Computed values

InGaZnO₄ (amorphous, quench rate = 3 K/ps), O atom (bonded to 1 In, 1 Ga and 2 Zn; 3.47 Å from the defect) at interstitial H (charge -1; as a hydroxyl; nearest metals Ga at 2.4 Å, Ga at 2.5 Å, Zn at 2.5 Å, Ga at 2.8 Å and In at 2.8 Å) by r2SCAN meta-GGA (remark: such values missed their lab check; a learned potential made the glass; the structure isn't a minimum in HSE06; metals trap two of the electrons, and in HSE06 such forms are almost never as stable as charge +1; includes a lasting rearrangement of the glass) → oxygen-17 quadrupolar coupling C_Q 3.24 MHz, EFG tensor asymmetry 0.40